Computed values

- SnZnCu2SeS3 in P1, antimony atom occupying a tin lattice site (SbSn): r2SCAN with HSE06 band edges trap level E_t − E_v (0/+1) 0.61 eV, trap depth E_c − E_t (0/+1) 0.55 eV, trap level E_t − E_v (-1/0) 1.05 eV, trap depth E_c − E_t (-1/0) 0.10 eV
- (Ga0.625B0.375)2Se3 in Cc, random alloy: HSE06 computed energy gap including spin-orbit interaction 2.05 eV